Calculated properties

1. gas-phase WOCl$_{4}$ + CH$_{3}$ → WOCl$_{3}$ + CH$_{3}$Cl abstraction transition state, doublet path: ωB97X-D3(BJ) r(W–Cl) for the bond being broken 2.28 Å, W-Cl Mayer bond order (breaking bond) 1.07, C···Cl separation in the nascent bond 2.58 Å, forming-bond C-Cl Mayer BO 0.17
2. amorphous multicomponent oxide with In, Ga and Zn cations in a mole ratio of 5:1:6, O atom (bonded to 3 In and 2 Zn; to 3 In and 1 Zn without the defect; 2.42 Å from the defect) at an O vacancy holding one H (charge -1; as H on metal; the missing O was bonded to 1 In and 3 Zn; nearest metals Zn at 1.6 Å, Zn at 1.8 Å, In at 2.0 Å, Zn at 2.2 Å and Zn at 3.1 Å): LAK on r2SCAN geometries (remark: such values missed their lab check; a learned potential made the glass; it may ionize in a larger cell; metals trap two of the electrons, and in HSE06 such forms are almost never as stable as charge +1) ¹⁷O quadrupolar coupling constant C_Q -1.57 MHz
3. clean (111) surface of rhodium, Cl atom (bonded to Si) of intact adsorbed SiCl4, coverage 1.01 per nm²: r2SCAN ΔSCF on r2SCAN+rVV10 geometries (remark: not checked against measurements; at best metastable, as a reacted form is lower; a charge-transfer final state, so the main line may lie higher) Cl 2p3/2 CLS vs. Si-bonded Cl in gas-phase SiCl$_{4}$ (WF of the adsorbate-free surface added) -0.82 eV, core-hole screening part of the Cl 2p3/2 CLS relative to Cl bonded to Si in an isolated SiCl$_{4}$ molecule, with the pre-adsorption surface work function added to the binding energy -1.93 eV
4. layer of C adatoms on the (110) surface of IrAl with mixed Al-Ir termination, 1.02 nm² cell: RPBE//rev-vdW-DF2 (remark: not checked against measurements; the surface itself rearranges; at best metastable in rev-vdW-DF2; may be far too high, as forms that rebuild the surface were set aside) average formation energy per adsorbate with respect to CH$_{4}$ and H$_{2}$ gases, 9.8 adsorbates/nm² 3.46 eV
5. the reaction SiH4* → SiH3* + H* on Mo(111): optB88-vdW//rev-vdW-DF2 (remark: not checked against measurements) ΔE$_{rxn}$ (species adsorbed separately) -1.62 eV
6. SiClOCH$_{3}$(a) → SiOCH$_{3}$(a) + Cl(a) on the Si-terminated (10-12) face of NbSi$_{2}$: rev-vdW-DF2 Si-Cl bond length in the transition state (breaking bond) 2.54 Å, ν$_{imag}$ of the transition state (magnitude, slab frozen) 87 cm-1, net Bader charge on the adsorbate in the activated complex -0.44 e, ΔZPE‡ (forward) -0.03 eV
7. aqueous-phase reaction of HF with Si(SiH$_{3}$)F$_{2}$-SiH$_{3}$ (Si cluster model) that breaks the Si-Si bond, 1 further explicit water, etchant at 1 mol/L, direct path with no adduct: DLPNO-CCSD(T)/CBS//B3LYP-D4 plus ωB97M-V/SMD solvation (remark: this method missed its lab check; the change with temperature is unreliable) log10 of the reaction rate per bond in 1/s from the Eyring equation at 80 °C with 1 M etchant -7.5
8. the intermediate in the aqueous cleavage of the Si-O bond of Si(OH)3-OSiF3 (a cluster model of SiO2) by HF, 3 further explicit waters, etchant at 1 mol/L, associative path; at this point: adduct: B3LYP-D4/C-PCM d(Si–O) for the bond to the leaving group 1.763 Å, silicon–fluorine distance in the new bond 1.731 Å, ∠(new bond, bond to LG) 178 degrees
9. surface reaction SiH$_{4}$(ad) → SiH$_{3}$(ad) + H(ad) on the Si termination of tetragonal MoSi$_{2}$(112) in the presence of preadsorbed Si (16.9 atoms per nm²), 1.24 nm² cell: rev-vdW-DF2 (remark: this method missed its lab check on clean surfaces' barriers; the layer has a lower arrangement that the search missed; the surface itself rearranges; counts from the reactant's rearranged layer) apparent activation energy relative to the gas-phase reactant 0.11 eV
10. the gas-phase ion-pair formation e⁻ + TiHCl → TiH⁺ + Cl⁻ + e⁻: r2SCAN-D4//ωB97X-D3(BJ) (remark: not checked against measurements) thermochemical reaction threshold ΔE(0 K) 8.12 eV
11. zinc blende AlN doped with 41.7% Sc on the cation sites, stress-free, one quasi-random Al28Sc20N48 cell: r2SCAN (remark: not checked against measurements) energy referenced to the wurtzite polymorph 154.0 meV per formula unit
12. aqueous-phase reaction of HF with Si(SiH$_{3}$)$_{2}$(OH)-SiH$_{3}$ (Si cluster model) that breaks the Si-Si bond, 4 further explicit waters, etchant at 1 mol/L, associative path: r2SCAN-D4/SMD//B3LYP-D4 (remark: this method missed its lab check) Gibbs free energy of the reactant complex relative to the separated reactants at 25 °C 18.5 kJ mol⁻¹, activation free energy from the separated reactants to the first transition state (Si–F bond formation) at 25 °C 65.5 kJ mol⁻¹, G(first intermediate, adduct) − G(separated reactants) at 25 °C 57.1 kJ mol⁻¹, ΔG(separated reactants → TS2) for Si–Si bond cleavage at 25 °C 90.7 kJ mol⁻¹, ΔG(separated reactants → Int2) at 25 °C, with the bond cleaved and a new substituent on the central atom 74.6 kJ mol⁻¹, G(TS3, H transfer) − G(isolated reactants) at 25 °C 68.9 kJ mol⁻¹
13. fcc Ir(100) roughened by 0.5 monolayer of its own atoms on random lattice sites, mean of 2 samples, 118 Å² surface cell: LAK + Boltzmann transport (remark: the same calculation in r2SCAN missed its lab check) degree of diffuse electron scattering, 1 - p (0 when purely specular) 0.856, resistivity increase due to surface scattering times film thickness, per surface, for thick films 6.42 μΩ cm nm
14. an isolated pair of neutral Mn and Hf atoms, lowest electronic state found, relative to the separate atoms: scalar-relativistic LDA (remark: not checked against measurements; lacks spin-orbit coupling, which matters here) pair potential V(r) at r = 1.6 Å -0.668 eV, pair potential V(r) at r = 1.8 Å -3.313 eV, pair potential V(r) at r = 2 Å -3.442 eV
15. stack of SiO2 on relaxed Si0.25Ge0.75(001), interface 1: TASK (remark: one small model of the interface; the alloy is an ordered stand-in; the same calculation in HSE06 missed its lab check) VBO (VBM of Si$_{0.25}$Ge$_{0.75}$ minus VBM of amorphous SiO$_{2}$) 4.10 eV, conduction band offset (CBO) of amorphous SiO$_{2}$ relative to Si$_{0.25}$Ge$_{0.75}$, positive if the amorphous SiO$_{2}$ CBM is higher 3.57 eV
16. adsorbate-free Si$_{0.5}$Ge$_{0.5}$(001)-(2×1), reaction SiH3CH3(g) → SiH2CH3* + H* (dissociative adsorption) at the two atoms of one dimer (bare Si and bare Si), 2.46 nm² cell: r2SCAN+rVV10 (remark: one random arrangement of the alloy) TS distance between the two Si atoms that become bonded 2.80 Å, d(H–Si) at the TS (bond formed) 1.60 Å, R(Si-H) in the transition-state geometry, bond broken 1.74 Å, minimum possible magnitude of the imaginary frequency at the saddle point 154 cm-1
17. aqueous-phase scission of the Si-C linkage by HF with H$_{3}$O⁺ in the SiF$_{3}$-CH$_{3}$ cluster representing a low-κ organosilicate dielectric, 3 further explicit waters, etchant at 1 mol/L, its parts already together, associative path: DLPNO-CCSD(T)/CBS//B3LYP-D4 plus ωB97M-V/SMD solvation (remark: this method missed its lab check) Gibbs free energy barrier at 25 °C (largest rise from the reactants or any preceding minimum) 158.2 kJ mol⁻¹, log10(k$_{Eyring}$/s⁻¹) per bond at 25 °C with 1 mol/L pre-associated etchant -14.9
18. amorphous Ga$_{2}$O$_{3}$, O atom (bonded to 3 Ga; 2.81 Å from the defect) at interstitial H (charge -1; as H on metal; nearest metals Ga at 1.6 Å, Ga at 1.9 Å, Ga at 2.8 Å, Ga at 2.9 Å and Ga at 2.9 Å): r2SCAN (remark: not checked against measurements; a learned potential made the glass; usually not the lowest form at this charge; without the cell's charged background, about 0.2 eV higher per unit of positive charge; with the core hole its sign may differ) initial-state O 1s binding energy relative to the average for oxygen in the defect-free film -0.78 eV, O 1s binding energy shift in the initial-state approximation, relative to the same atom without the defect 0.02 eV
19. the gas-phase ion-pair formation e⁻ + CH2ClBr → CHClBr⁺ + H⁻ + e⁻: PBE0-D3(BJ)//ωB97X-D3(BJ) (remark: not checked against measurements) thermochemical reaction threshold ΔE(0 K) 11.55 eV
20. the gas-phase dissociative ionization e⁻ + GeOI2 → GeI2⁺ + O + 2 e⁻: ωB97M-V//ωB97X-D3(BJ) (remark: not checked against measurements) thermochemical reaction threshold ΔE(0 K) 12.38 eV
21. bare Ru(0001), bis(ethylcyclopentadienyl)ruthenium adsorbed on a full inhibitor layer of butylamine (bound by BuNH2 → C4H10N* + ½ H2; 2.5 per nm²), 1.57 nm² cell, gas at 10 Pa: transition-state theory on rev-vdW-DF2//r2SCAN+rVV10 (remark: not checked against measurements; with estimated vibrations) log10 of the fractional coverage of physisorbed or chemisorbed intact molecules in equilibrium with the gas at 250 °C, not counting reactions -7.9
22. monoclinic hafnium oxide in P2$_{1}$/c, no. 14, Au$_{i}$ center, charge +2, spin 1/2, about Ci symmetry, nucleus: Hf with 7 O at 2.04 to 2.22 Å, 2.99 Å from the atom with the most spin, mean of 2 alike: r2SCAN on HSE06 geometries (remark: this charge is never the stable one) N↑ − N↓ in the atom's Voronoi cell -0.004 electrons
23. amorphous indium-zinc oxide (1:2 In:Zn), O atom (bonded to 1 In and 3 Zn; 3.30 Å from the defect) at interstitial H (charge +1; as a hydroxyl; nearest metals Zn at 2.3 Å, In at 2.6 Å, In at 2.8 Å, In at 2.9 Å and Zn at 3.2 Å): r2SCAN (remark: such values missed their lab check; a learned potential made the glass) ¹⁷O quadrupolar coupling constant C_Q 2.10 MHz, electric-field-gradient (EFG) asymmetry η 0.37
24. the gas-phase reaction Sc(thd)3 → Sc(thd)2 + thd, thd: 2,2,6,6-tetramethyl-3,5-heptanedionato: r2SCAN-D4//PBE0-D3(BJ) (remark: not checked against measurements; the functionals disagree widely) bond dissociation enthalpy (BDE) at 298 K 448.9 kJ mol⁻¹
25. SiH2 adsorbed on amorphous Al2O3 with 7.2 OH per nm², coverage 0.90 per nm², reacted: SiOH3 (with OH from the surface, on Al): HSE06-D3//r2SCAN+rVV10 (remark: not checked against measurements; one small patch, and a learned potential made the glass; the surface is metastable, as it has a lower form; other products may be lower) reaction energy for chemisorption from the gas, with reaction at the surface (negative = exothermic) -2.35 eV
26. ScSi in Cmcm, (010) surface, outer planes as cut: Si/Si/Sc/Sc at depths of 0.0/1.6/2.2/4.4 Å, axes: 4.0 × 9.9 × 3.7 Å: RPBE//rev-vdW-DF2 (remark: not checked against measurements) surface formation energy (at mid-range chemical potentials) 2.3 J/m^2
27. the gas-phase reaction SbF2 → SbF + F: a collision-limit estimate on r2SCAN-D4//PBE0-D3(BJ) (remark: not checked against measurements) maximum possible log10 k∞ at 200 °C, k∞ in s⁻¹ -33.2, maximum possible log10 k∞ at 300 °C, k∞ in s⁻¹ -24.6, maximum possible log10 k∞ at 400 °C, k∞ in s⁻¹ -18.6
28. fcc Ir(100) capped with a thin melt-quenched Ru layer, layer of 27 atoms per nm², mean of 2 samples, 118 Å² surface cell: r2SCAN + Boltzmann transport (remark: this method missed its lab check; a learned potential made the layer; so thin a layer can crystallize, which makes the result depend on the cell) degree of diffuse electron scattering, 1 - p (0 when purely specular) 0.445, resistivity increase due to surface scattering times film thickness, per surface, for thick films 3.30 μΩ cm nm
29. tetragonal ZrO$_{2}$ (P42/nmc) in which lanthanum takes 6.25% of the metal sites by successively filling neighboring metal planes normal to the polar phase's c axis and is compensated by vacancies at 1.56% of the oxygen positions, stress-free, Zr30La2O63 cell: r2SCAN (remark: not checked against measurements) orientationally averaged ε$_{∞}$ 5.03
30. 3C-silicon carbide in F-43m, no. 216, Ni$_{C}$ center: r2SCAN number of singly occupied orbitals in the +2 charge state 0.0, number of singly occupied orbitals in the +1 charge state 1, number of singly occupied orbitals in the 0 charge state 0.0
31. Al$_{3}$Lu in Pm-3m, no. 221, Lu$_{i}$ center, in an open site, not as a dumbbell, lowest such form found: r2SCAN relaxation volume in a 108-site supercell 44.3 Å3, net atomic charge of interstitial Lu from Bader analysis 0.95 e
32. missing O atom near the interface of amorphous SiO$_{2}$ with amorphous InGaZnO$_{4}$, atomistic model 2, 2.3 Å into the amorphous InGaZnO4 from interface 1, total charge 0, reaction: the O vacancy + H2 → 2 H on its cations: RPBE + transition-state theory with a kT/h prefactor (remark: one path at one site in one model; not checked against measurements) log10 of the forward rate constant (s⁻¹) from the ZPE-corrected barrier at 125 °C 2.1, log10 of the forward rate constant (s⁻¹) from the ZPE-corrected barrier at 400 °C 6.8, log10 of the backward rate constant in s⁻¹, including ZPE correction, at 125 °C -4.9, log10 of the backward rate constant in s⁻¹, including ZPE correction, at 400 °C 2.6